First-principles data

crystal; symmetry; functional; remark; Co4N–Zn4N mixing energy (Pm-3m endmembers as reference) [meV atom⁻¹]
tetragonal CoNZn3; P4/mmm, tetragonal; DFT (r2SCAN); doubtful: the cell and its end members may not have kept one structure; -12.46